First-principles data

Compound  Symmetry  Case  Method  Remark  Result
iridium telluride (Ir3Te4)  No. 166  +0.8% (11-20) biaxial strain  PET-OMat-S (machine-learned potential)  -  strain energy Es 0.759 meV atom⁻¹; mean in-plane stress (negative in compression) 0.591 GPa
ordered Cu2HgSi0.5Ge0.5S2Se2  No. 1  -2.4% (010) biaxial strain, out-of-plane dimension fixed  GGA-PBEsol  doubtful: two programs disagree under PBEsol  strain energy Es 13.96 meV atom⁻¹
Sb4Te3  No. 166  -1.2% [0001] uniaxial strain  SCAN+rVV10  -  strain energy Es 0.445 meV atom⁻¹; σ (uniaxial, tension positive) -0.424 GPa
WO3 (tungstic oxide)  No. 129  strained +6.75% in shear between [100] and [001]  vdW-DF3-opt2  -  strain energy Es 11.56 meV atom⁻¹; shear stress τ 3.892 GPa
intermetallic NbCu7  No. 225  +0.8% (001) biaxial strain  GGA-PBEsol  doubtful  strain energy Es 0.681 meV atom⁻¹; spin polarization P close to the Fermi level 25.42 %
iridium germanide (Ir8Ge)  No. 139  +1% (110) biaxial strain  PET-OMat-S (machine-learned potential)  -  strain energy Es 2.291 meV atom⁻¹; mean in-plane stress (negative in compression) 2.521 GPa
USbAsO6  -  nanosheet, ε_biax = +1% in plane  GGA-PBEsol  -  strain energy Es 0.841 meV atom⁻¹; mean in-plane 2D stress (positive = tensile) 0.667 N/m
NbAs (niobium arsenide)  No. 109  strained +3.38% in shear between [001] and [110]  HSE  -  strain energy Es 4.871 meV atom⁻¹; shear stress τ 2.947 GPa
intermetallic Cu5Sn  No. 155  strained +1.5% in shear between [1-100] and [0001]  PET-MAD-S 1.6 (machine-learned potential)  -  strain energy Es 0.439 meV atom⁻¹; shear stress τ 0.723 GPa
intermetallic Ta8Nb3  No. 12  -2% (001) biaxial strain  SevenNet-l3i5 (machine-learned potential)  -  strain energy Es 4.964 meV atom⁻¹; mean in-plane stress (negative in compression) -2.311 GPa
AgCaTeF  No. 129  +1% [001] uniaxial strain  GGA-PBEsol  -  strain energy Es 0.248 meV atom⁻¹; σ (uniaxial, tension positive) 0.488 GPa
delafossite CuScO2  No. 166  +4.5% (0001) biaxial strain, out-of-plane dimension fixed  TPSS  -  strain energy Es 39.80 meV atom⁻¹; mean in-plane stress (negative in compression) 10.42 GPa
Zr5BSn3  No. 193  +1% [1-100] uniaxial strain  PET-OMat-S (machine-learned potential)  -  strain energy Es 1.145 meV atom⁻¹; σ (uniaxial, tension positive) 1.798 GPa
Ca2SnO4 (calcium orthostannate)  No. 55  +3% (100) biaxial strain, out-of-plane dimension fixed  rigid-ion Morse (force field)  -  strain energy Es 20.70 meV atom⁻¹; mean in-plane stress (negative in compression) 7.740 GPa
wurtzite indium(III) arsenide  No. 186  +1.6% (10-10) biaxial strain  GGA-PBEsol  -  strain energy Es 4.075 meV atom⁻¹; mean in-plane stress (negative in compression) 1.616 GPa
HgCdSTe  R3m  +2% biaxial strain in the (0001) plane, other dimensions held  Stillinger-Weber (force field)  -  strain energy Es 8.615 meV atom⁻¹; mean in-plane stress (negative in compression) 2.310 GPa